Calculated properties

At the r²SCAN+U level, KO3Pu (Pm-3m) shows a distance to the convex hull of 31 meV atom⁻¹ and a density of 7.09 g/cc.